Ru(Me-amd)2(CO)2 adsorbed on Al-terminated RuAl(100) precovered with 2.5 CH3 per nm², 1.61 nm² cell, Me-amd: N,N'-dimethylacetamidinate
functional: rev-vdW-DF2
longest ruthenium-carbon bond length in the adsorbate: 1.93 Å
longest carbon-oxygen bond length in the adsorbate: 1.27 Å